Simulation summary

crystal; space group; system; theory; result; observed
tetragonal LiH₂N; #138; -; PBE+D3(BJ); "lattice constant a 3.564 Å; lattice constant c 8.769 Å; density 1.369 g/cm³; mean distance to the nearest neighbour 1.291 Å"; LiH2N (I-4): density = 1.18 g/cm³ (298 K)
hexagonal MoSSe; #187; -0.5% uniaxial strain along [0001]; SevenNet-l3i5+D3(BJ) (machine-learned potential); "energy relative to the unstrained cell 0.075 meV/atom; uniaxial stress, positive in tension -0.277 GPa"; -
Al3PAs2; Imm2; -; PET-OMat-S (machine-learned potential); formation energy -0.53 eV per atom; -
monoclinic CaLaPd₄Ge₄; #12; -; PET-OMat-S (machine-learned potential); "shear modulus (Hill average) 29.84 GPa; Young's modulus (Hill average) 80.62 GPa"; -